{"compound": "KLi2LaAs2", "space_group": "C2/m", "method": "HSEsol+SOC", "calculated band-gap energy [eV]": 1.31}
{"compound": "Zr2PtH2", "space_group": "I4/mmm", "method": "HSE06", "remark": "without LO-TO splitting", "highest Γ-point phonon frequency [1/cm]": 1157}
{"compound": "ordered SnS0.25Se0.5Te0.25", "space_group": "Cmmm, #65", "system": "in the Pb4SSe2Te lattice", "method": "SevenNet-0 (machine-learned potential)", "remark": "without LO-TO splitting", "highest Γ-point phonon frequency [1/cm]": 143}
{"compound": "CsLi2Cl2I", "space_group": "P21/m, #11", "method": "GW (G0W0@r²SCAN)", "calculated band-gap energy [eV]": 7.49}
{"compound": "Y2Cl2I3Br", "space_group": "P1", "method": "HSE06+D3(BJ)", "lowest zone-centre optic mode frequency (negative when imaginary) [1/cm]": 39.08}
{"compound": "Ti3RuCu4", "space_group": "P4/mmm, #123", "method": "AM05", "remark": "doubtful: it includes the strain energy of another functional's geometry", "heat of formation [eV per atom]": -0.25}
{"compound": "ordered Rb0.5K0.5LiSe", "space_group": "P4mm, #99", "method": "r²SCAN+D3(BJ)", "remark": "without LO-TO splitting", "highest Γ-point phonon frequency [1/cm]": 373}
{"compound": "ordered Mg0.2Cd0.8S0.2Se0.8", "space_group": "R3m, #160", "method": "PET-OMAD-S (machine-learned potential)", "GH [GPa]": 14.41, "Young's modulus E in the Hill approximation [GPa]": 39.55, "elastic constant C11 [GPa]": 75.54, "elastic constant C12 [GPa]": 41.78, "elastic constant C13 [GPa]": 37.26, "elastic constant C33 [GPa]": 79.81}
{"compound": "Rh3CuIn4", "space_group": "P4/mmm, #123", "method": "HSE06", "calculated band-gap energy [eV]": 0.00}
{"compound": "Cu2Ta3", "space_group": "P-3m1", "method": "LAK", "heat of formation [eV per atom]": 0.49}
{"compound": "ZrAs2O6F2", "space_group": "P-3m1, #164", "system": "P = 8 GPa", "method": "rVV10", "V/N [Å^3/atom]": 12.1}
{"compound": "GaAlB3N5", "space_group": "R3m, #160", "method": "r²SCAN", "hole conductivity effective mass (directional harmonic mean) [m_e]": 0.942}
{"compound": "ordered Cd0.5Zn0.5Se0.5Te0.5", "space_group": "P3m1, #156", "system": "-1.5% biaxial strain parallel to (0001)", "method": "HSE06", "lowest zone-centre optic mode frequency (negative when imaginary) [1/cm]": 25.59}
{"compound": "Na4BaBi2", "space_group": "R-3m, #166", "method": "SG4", "remark": "without LO-TO splitting", "highest Γ-point phonon frequency [1/cm]": 187}
{"compound": "TlCu2InCl6", "space_group": "R-3", "system": "at 1 GPa", "method": "r²SCAN", "V/N [Å^3/atom]": 26.0}
{"compound": "Zn3Se2Te", "space_group": "C222, #21", "method": "PBEsol", "polycrystalline transverse sound velocity [km/s]": 2.206, "elastic Debye temperature θD [K]": 253.9}